Calculated properties

[AM05] B2 CoGa (Pm-3m), -0.75% biaxial strain in the (111) plane: density of states within about 0.2 eV of the Fermi level = 0.688 states/eV per atom, mean Fermi velocity = 2.702 10⁵ m/s, energy relative to the unstrained cell = 1.648 meV/atom, mean in-plane stress, positive in tension = -3.147 GPa
[BEEF-vdW] SnSTe (Aem2): density of states within about 0.2 eV of the Fermi level = 0.313 states/eV per atom
[PBEsol] tetragonal W₂FeB₂ (P4/mbm), +1% [001] uniaxial strain: density of states within about 0.2 eV of the Fermi level = 0.514 states/eV per atom, spin polarisation near the Fermi level = -44.49 %, largest spin moment on one atom = 1.504 μB, orbital moment of the most magnetic element = 0.105 μB, energy relative to the unstrained cell = 1.110 meV/atom, uniaxial stress, positive in tension = 3.286 GPa
[PBEsol] Ni7Cd (Fm-3m): density of states within about 0.2 eV of the Fermi level = 1.339 states/eV per atom, spin polarisation near the Fermi level = -67.23 %, largest spin moment on one atom = 0.520 μB
[r²SCAN] tetragonal Pt₈Sn (I4/mmm): density of states within about 0.2 eV of the Fermi level = 0.960 states/eV per atom
[PBEsol] MoSn₃Se₈, atomically thin sheet (remark: not the ground state): density of states within about 0.2 eV of the Fermi level = 0.358 states/eV per atom, spin polarisation near the Fermi level = 49.76 %, largest spin moment on one atom = 0.519 μB
[LDA] hexagonal Ti₂Sn (P6₃/mmc): density of states within about 0.2 eV of the Fermi level = 0.667 states/eV per atom
[r²SCAN] trigonal Ti₃Co₃Cu₄ (P3m1): density of states within about 0.2 eV of the Fermi level = 0.730 states/eV per atom, spin polarisation near the Fermi level = -26.11 %, largest spin moment on one atom = 1.898 μB
[r2SCAN-L] ε-Ti₂N (P4₂/mnm), [110], [001] shear strain component = +3%: density of states within about 0.2 eV of the Fermi level = 0.481 states/eV per atom
[PBEsol+SOC] tetragonal Mn₃FeAl₄ (P4/mmm), -4.5% [001] uniaxial strain: density of states within about 0.2 eV of the Fermi level = 0.893 states/eV per atom, largest spin moment on one atom = 2.016 μB, largest orbital moment on one atom, in size = 0.053 μB
[AM05] orthorhombic FePdNi (Amm2): density of states within about 0.2 eV of the Fermi level = 0.820 states/eV per atom, spin polarisation near the Fermi level = -68.57 %, largest spin moment on one atom = 2.950 μB
[HSE06] ZrTe (P-6m2), -3% uniaxial strain along [1-100]: density of states within about 0.2 eV of the Fermi level = 0.074 states/eV per atom
[LAK] Cd2SeTe (P4/nmm), +3% uniaxial strain along [100], other dimensions held: density of states within about 0.2 eV of the Fermi level = 0.172 states/eV per atom
[r²SCAN] monoclinic MnFe₆ (C2/m), +3% [010] uniaxial strain (remark: not the ground state; doubtful: it relaxed to a cell whose proportions differ from the given one's by over 8%): density of states within about 0.2 eV of the Fermi level = 0.826 states/eV per atom, spin polarisation near the Fermi level = -66.02 %, largest spin moment on one atom = 3.530 μB, energy relative to the unstrained cell = 6.201 meV/atom, uniaxial stress, positive in tension = 4.402 GPa
[PBEsol] SrPd2In (Pmma): density of states within about 0.2 eV of the Fermi level = 0.414 states/eV per atom
[rMS-RPBEl] Hf2TaS5Te (P3m1), +0.8% biaxial strain in the (0001) plane: density of states within about 0.2 eV of the Fermi level = 0.359 states/eV per atom
[PBEsol] Ni5Sn (Cmmm), +1% biaxial strain in the (001) plane: density of states within about 0.2 eV of the Fermi level = 1.441 states/eV per atom, energy relative to the unstrained cell = 1.514 meV/atom, mean in-plane stress, positive in tension = 1.880 GPa
[TM] hexagonal Eu₂O₃: density of states within about 0.2 eV of the Fermi level = 1.319 states/eV per atom, spin polarisation near the Fermi level = 100 %, largest spin moment on one atom = 5.950 μB
[r²SCAN] monoclinic Mn₂TiS₄ (Cm), (001) biaxial strain, ε = -1.6%: density of states within about 0.2 eV of the Fermi level = 0.321 states/eV per atom, spin polarisation near the Fermi level = 44.98 %, largest spin moment on one atom = 4.285 μB, energy relative to the unstrained cell = 3.780 meV/atom, mean in-plane stress, positive in tension = -1.802 GPa
[PBEsol] tetragonal Zr₅Se₄ (I4/m), +1% [110] uniaxial strain: density of states within about 0.2 eV of the Fermi level = 0.643 states/eV per atom, energy relative to the unstrained cell = 0.583 meV/atom, uniaxial stress, positive in tension = 0.851 GPa
[vdW-DF-C09] trigonal Ge₂Ga₂Te₅ (P3̄m1): density of states within about 0.2 eV of the Fermi level = 0.354 states/eV per atom
[HSE06] Ba2Au3Pb4As (P-4m2) (remark: doubtful): density of states within about 0.2 eV of the Fermi level = 0.411 states/eV per atom
[r2SCAN+rVV10] hexagonal PtMo₂Se₂Te₄ (P6̄m2), (0001) biaxial strain, ε = -2%: density of states within about 0.2 eV of the Fermi level = 0.360 states/eV per atom, energy relative to the unstrained cell = 8.612 meV/atom, mean in-plane stress, positive in tension = -2.758 GPa
[vdW-DF-cx] trigonal NbTi₂SSe₅ (P3m1): density of states within about 0.2 eV of the Fermi level = 0.454 states/eV per atom
[HSE06+D3(BJ)] HfTiSe2Te2 (Cm): density of states within about 0.2 eV of the Fermi level = 0.135 states/eV per atom
[LDA] RbGeO (I4/mmm): density of states within about 0.2 eV of the Fermi level = 0.187 states/eV per atom
[MS-PBEl] tetragonal CsRbOsCl₄Br₂ (I4̄m2): density of states within about 0.2 eV of the Fermi level = 0.612 states/eV per atom, spin polarisation near the Fermi level = -100 %, largest spin moment on one atom = 1.475 μB
[LDA] TiTe3 (P4/mmm): density of states within about 0.2 eV of the Fermi level = 1.123 states/eV per atom, spin polarisation near the Fermi level = 55.27 %, largest spin moment on one atom = 1.191 μB
[HSE06] rhombohedral Al₅NAs₂Sb₂ (R3m), lattice fixed to that of Ga₅NAs₂Sb₂: density of states within about 0.2 eV of the Fermi level = 0.065 states/eV per atom
[GAM] rhombohedral GaSb₂Se (R3m), [0001], [112̄0] shear strain component = +1.8%: density of states within about 0.2 eV of the Fermi level = 0.411 states/eV per atom, mean Fermi velocity = 5.320 10⁵ m/s
[TPSS] Ta2WN3 (P-6): density of states within about 0.2 eV of the Fermi level = 0.387 states/eV per atom
[HSE06] cubic YAgCuCd (F4̄3m): density of states within about 0.2 eV of the Fermi level = 0.553 states/eV per atom, mean Fermi velocity = 6.362 10⁵ m/s